Calculations on an O atom (bonded to 2 Ga and 2 Zn; 3.45 Å from the defect) at interstitial H (charge +1; as a hydroxyl; nearest metals In at 2.5 Å, Zn at 2.5 Å, Zn at 2.7 Å, Zn at 2.7 Å and In at 2.7 Å) in amorphous InGaZnO4 (cooled at 270 K/ps) with HSE06 on r²SCAN geometries (remark: such values missed their lab check; a learned potential made the glass) yield a quadrupole coupling C_Q of ¹⁷O of 2.76 MHz.